Calculated properties

## rutile (TiO$_2$), Tc dopant on a Ti site, total magnetic moment 3 μB for q = -2 and 4 μB for q = -3
HSE06 results
remark: depends on the cell's size; the host also self-traps holes; from an extrapolated curve; such barriers missed their lab check, and real ones can be far lower
ΔE$_b$ for h⁺ capture (Marcus), initial charge state -3: 2.02 eV

## bimolecular gas-phase insertion step SiHCl + SiF$_4$ → SiHClFSiF$_3$
ωB97X-D3(BJ) results
Δ‡S at 298 K and 1 bar (singlet PES, referenced to separated reactants): -147.1 J/(mol K)
change in zero-point energy on going from the free reactants to the singlet transition state: 4.5 kJ/mol

## wurtzite GaN, As dopant on a N site complexed with a vacant N site, net spin moment: 0 μB for charge +1, 1 μB for charge 0, metastable defect configuration for charge +1
r2SCAN + one-dimensional multiphonon theory with HSE06 coupling results
remark: other routes probably dominate; such values missed their lab check badly, and real capture can be far faster
hole trapping cross-section at room temperature, direct multiphonon mechanism, trap charge 0 before capture: 2.2e-21 cm²

## m-HfO$_2$, W dopant on a Hf site complexed with a vacant O site, charge -1, spin 3/2, on the O site with 3 Hf at a mean 2.08 Å, about C1 symmetry, nucleus: Hf with 7 O at 2.07 to 2.27 Å, 3.51 Å from the atom with the most spin
DD-PBE0 on HSE06 geometries results
remark: hardly checked against measurements for such a metal; the isotropic part lacks core polarization
isotropic component of the ¹⁷⁷Hf hyperfine tensor: 3.96 MHz
axial part (A∥ − A$_{iso}$)/2 of the ¹⁷⁷Hf hyperfine tensor: 0.32 MHz

## gaseous Si(NH2)(NMe2)3, name: aminotris(dimethylamino)silane
G0W0@ωB97X-D3(BJ)//ωB97X-D3(BJ) results
BE of occupied level 1 (levels counted from the highest, degeneracies grouped): 8.1 eV
BE of occupied level 2 (levels counted from the highest, degeneracies grouped): 8.5 eV
BE of occupied level 3 (levels counted from the highest, degeneracies grouped): 9.8 eV
BE of occupied level 4 (levels counted from the highest, degeneracies grouped): 12.1 eV
BE of occupied level 5 (levels counted from the highest, degeneracies grouped): 12.8 eV
BE of occupied level 6 (levels counted from the highest, degeneracies grouped): 13.6 eV

## S transport along the (20-21)/[1-210] symmetric tilt grain boundary in hexagonal close-packed Ru
RPBE results
remark: the same calculation in r2SCAN missed its lab check
relative energy of substitutional S, referenced to the most stable S state there: 0.00 eV
energy of the S_Ru–v_Ru pair above the most favourable S configuration there: 0.60 eV
energy of interstitial or interstitialcy S above the most favourable S configuration there: 0.83 eV

## the reaction MoH2(EtCp)2* → MoH2(cyclo[C(CH2CH2)CHCHCHCH])(EtCp)* + H* on Mo(110)
RPBE//rev-vdW-DF2 results
remark: an adsorbate's ring lies on the surface, and has nearly left its metal; it probably has a faster way to split
intrinsic activation energy of the surface step, from the adsorbed reactant: 1.02 eV

## amorphous Ga-Zn oxide (Ga:Zn = 1:5), O atom (bonded to 4 Zn at 1.94 to 2.30 Å), defect-free, quenched sample 3
LAK on r2SCAN geometries results
remark: such values missed their lab check; a learned potential made the glass
¹⁷O quadrupolar coupling constant C_Q: 1.80 MHz